Simulation summary

According to r2SCAN with half a core hole, an O atom (neighbours Zn at 1.90 Å (which has 4 O), Zn at 1.93 Å (4 O), Zn at 1.95 Å (4 O), Zn at 1.97 Å (4 O)) in indium zinc oxide (amorphous, 1 In per 5 Zn) (defect-free, melt-quenched sample 5, broadened by 1 eV, energy scale aligned to the experimental peak of ZnO) (remark: not checked against measurements; a learned potential made the glass) has a peak absorption cross section at the oxygen K edge (1st peak out of 3) of 1.21 Mb, an O K-edge absorption cross section at the 2nd of 3 peaks of 0.59 Mb and an oxygen K-edge X-ray absorption cross section at peak 3 of 3 of 0.62 Mb.
According to DFT-r2SCAN, Ge on In's site next to Zn on In's site in bixbyite In2O3 (Ia-3) (charge 0, on the In site with 6 O at 2.18 Å and the In site with 6 O at 2.13 to 2.23 Å, atom: O with 1 Ge at 1.88 Å and 2 In at 2.15 to 2.21 Å, 1.9 Å from the defect) has an O Bader charge q (ground state) of -1.29 e and a shift in the QTAIM atomic charge of O from its value in the defect-free crystal of 0.00 e.